Calculated properties

Formula & Case & Method & Remark & Isotropic average of the static dielectric tensor & Static κ along the a axis & Static permittivity ε$_{b}$ & Static relative permittivity along the c axis \\
\hline
perovskite BaTiO$_{3}$ with 1 K for Ba and 1 Ta for Ti per 8 formula units & one quasi-random cell, stress-free, space group Cm, pseudocubic axes a ≤ b ≤ c, single domain at 0 K and fixed strain & r2SCAN+rVV10 with PBEsol's Born charges and ε∞ & this method missed its lab check; the cell is polar, so this may be a frozen ferroelectric's response & 51.7 & 53.4 & 53.4 & 48.3 \\